Calculated properties

crystal, symmetry, method, result
cubic Co6Y12Si, "Im-3, cubic", r2SCAN meta-GGA, yttrium 4d occupation number per atom 2.1; centre of gravity of the occupied Y 4d states with respect to the Fermi energy -1.52 eV; cobalt 3d occupation number per atom 7.9; centre of gravity of the occupied Co 3d states with respect to the Fermi energy -1.77 eV; silicon 3p occupation number per atom 3.3; centre of gravity of the occupied Si 3p states with respect to the Fermi energy -1.99 eV
orthorhombic GaSc3O6, "Cmc21, orthorhombic", r2SCAN meta-GGA, "scandium 3d occupation number per atom 1.2; scandium 3d band centre (filled states only, valence band top at zero) -2.46 eV; gallium 4s occupation number per atom 0.5; gallium 4s band centre (filled states only, valence band top at zero) -5.32 eV; gallium 4p occupation number per atom 0.8; gallium 4p band centre (filled states only, valence band top at zero) -3.35 eV"
monoclinic CuY2S4, "P21/c, monoclinic", r2SCAN meta-GGA, "yttrium 4d occupation number per atom 1.8; copper 3d occupation number per atom 9.7; copper 3d band centre (filled states only, valence band top at zero) -1.82 eV; sulfur 3p occupation number per atom 4.7; sulfur 3p band centre (filled states only, valence band top at zero) -3.08 eV"
orthorhombic In6Pd6Ba, "Immm, orthorhombic", r2SCAN meta-GGA, indium 5p occupation number per atom 2.0; centre of gravity of the occupied In 5p states with respect to the Fermi energy -3.25 eV